First-principles data

1. ordered In0.25Al0.75 [Cmmm]: PBEsol+D3(BJ) (remark: doubtful) average Fermi velocity 11.93 10⁵ m/s